Calculated properties

GGA-PBEsol run on VTiSi2C4 (P3m1), using the WTiSi2C4 cell parameters finished: calculated bandgap = 0.00 eV
rVV10 run on Nb3S2 (I4/mmm) finished: calculated bandgap = 0.00 eV
HISS run on Zr6Ti4ZnAg (I4/mmm) finished: calculated bandgap = 0.00 eV
LDA run on NaLiSO4 (I-4) finished: calculated bandgap = 5.63 eV